1. Ag4Cl5 (space group P-1, no. 2): r²SCAN+rVV10 Ag–Cl nearest-neighbor distance 2.51 angstrom
2. Hg4Ag5P8Cl5 (space group C2/m, no. 12): r²SCAN E_form -0.38 eV atom⁻¹
3. CaTlP3O9 (space group P-6c2, no. 188): r²SCAN atomic volume 15.5 Å³/atom
4. ScPtF6 (space group P-1, no. 2): r²SCAN principal EFG component V_zz at the Sc site -5.18 ×10²¹ V/m², quadrupole asymmetry parameter for scandium 0.10, Sc NQCC (absolute value) 27.5 MHz, position of the highest-frequency peak in the scandium NQR spectrum 5.90 MHz
5. Zn3Ca2Si (space group Fmmm, no. 69): r²SCAN interband part of Im ε(ω) at a photon energy of 3 eV 7.6, interband part of Im ε(ω) at a photon energy of 5 eV 5.6
6. Zn4AgY (space group P6/mmm, no. 191): r²SCAN real dielectric function ε_1(633 nm) -16, imaginary part of the relative permittivity at 633 nm 11
7. AuPd3Te6 (space group R3, no. 146): r²SCAN+rVV10 palladium 4d occupation number per atom 9.2, normalized first moment of the occupied Pd 4d projected density of states about E_F -3.68 eV, gold 5d occupation number per atom 9.6, normalized first moment of the occupied Au 5d projected density of states about E_F -4.97 eV, tellurium 5s occupation number per atom 1.9, normalized first moment of the occupied Te 5s projected density of states about E_F -11.68 eV
8. Os2U (space group Fd-3m, no. 227): r²SCAN saturation magnetisation μ_0M_s 0.44 T, P(E_F) 54 %
9. Tl3PaPu2Te6 (space group C2/m): r²SCAN+rVV10 plutonium 6d occupation number per atom 1.9, plutonium 5f occupation number per atom 5.5, normalized first moment of the occupied Pu 5f projected density of states about E_F -0.91 eV, tellurium 5s occupation number per atom 1.6, normalized first moment of the occupied Te 5s projected density of states about E_F -11.44 eV, tellurium 5p occupation number per atom 4.3
10. Li4Fe3AlO8 (space group R-3m): r²SCAN+U ab-plane hole mass 2.3 mₑ
11. TaZr2La3N6 (space group C2/m, no. 12): r²SCAN ħω_p 4.86 eV, root-mean-square Fermi velocity 6.50 ×10⁵ m/s, interconnect figure of merit ρλ 14.4 ×10⁻¹⁶ Ω m², smallest principal plasma frequency 4.62 eV, Drude plasma energy (maximum over directions) 5.02 eV, figure of merit ρλ along the optimal transport axis 13.6 ×10⁻¹⁶ Ω m²
12. SnPtZr6 (space group Pm-3, no. 200): r²SCAN tin 5p occupation number per atom 3.0, normalized first moment of the occupied Sn 5p projected density of states about E_F -2.93 eV
13. Sn6PoSe5 (space group C2/m, no. 12): r²SCAN+rVV10 atomic volume 27.9 Å³/atom
14. GaV4Ti (space group Cmmm, no. 65): r²SCAN dip position in the reflection spectrum 570 nm, reflectance at the dip minimum 49 %
15. NiAgSe2 (space group R-3m, no. 166): r²SCAN ħω_p 4.34 eV, root-mean-square Fermi velocity 6.69 ×10⁵ m/s, interconnect figure of merit ρλ 19.2 ×10⁻¹⁶ Ω m², smallest principal plasma frequency 4.01 eV, Drude plasma energy (maximum over directions) 4.49 eV, figure of merit ρλ along the optimal transport axis 17.8 ×10⁻¹⁶ Ω m²
16. Ho3Ag4Sn4 (space group Immm): r²SCAN average imaginary part of the interband relative permittivity (800–2500 nm) 20
17. IrPt3Si4 (space group Pm): r²SCAN reflectance at 450 nm 45 %, reflectance at 550 nm 43 %, reflectance at 633 nm 42 %, reflectance at 650 nm 41 %
18. BiMgLa2 (space group P4/mmm, no. 123): r²SCAN+rVV10 orbital-resolved DOS at E_F for La 5d (eV⁻¹ per La atom) 0.32, orbital-resolved DOS at E_F for La 4f (eV⁻¹ per La atom) 0.038, orbital-resolved DOS at E_F for Bi 6s (eV⁻¹ per Bi atom) 0.023, orbital-resolved DOS at E_F for Bi 6p (eV⁻¹ per Bi atom) 0.027
19. ordered Sr0.5Ca0.5MgSn (space group P-3m1, no. 164): r²SCAN worst-axis ρ_0λ 74.6 ×10⁻¹⁶ Ω m²
20. In4RhYb (space group Pmma, no. 51): r²SCAN principal EFG component V_zz at the Rh site 0.81 ×10²¹ V/m², quadrupole asymmetry parameter for rhodium 0.08
21. AuAgHf (space group I4mm, no. 107): r²SCAN perceptual lightness L* 76, a* -3, b* 0.00, C*_ab 3
22. C30H14CuF8O4 (space group P-1, no. 2): HSE06 calculated minimum direct band gap 3.77 eV
23. La2Ni2Zn3Al (space group Cm): r²SCAN average Bader volume of La 22.3 Å³, average Bader volume of Ni 18.1 Å³, average Bader volume of Zn 17.9 Å³, average Bader volume of Al 14.3 Å³
24. VScCsBr6 (space group P312, no. 149): r²SCAN with spin–orbit coupling magnetocrystalline anisotropy coefficient 0.0074 MJ/m³, E_MCA 0.015 meV per magnetic atom, spin contribution to the magnetization 0.11 T